DFT results

transition-state theory on HSE06-D3(BJ)//r2SCAN+rVV10 predicts that the reaction O-H* + SiMe3(NMe2) → O-SiMe3* + HNMe2 (SiMe3(NMe2) = (dimethylamino)trimethylsilane) on a-SiO2 (4.1 OH/nm²) (1.45 nm² cell, gas at 10 Pa) (remark: r2SCAN+rVV10 missed its lab check on sticking probabilities; one patch of a glass that a learned potential made; the saddle may be that of another motion; the slab has a lower form) has an Arrhenius activation energy of the surface reaction starting from the adsorbed state at 250 °C of 0.74 eV, a log10 k_fwd (k_fwd in s⁻¹, adsorbed reactant) at 250 °C of 4.2, a log10(k_−1/s⁻¹) for the reverse step at 250 °C of -0.4 and a log10 of the reaction probability per impingement at T = 250 °C of -3.7.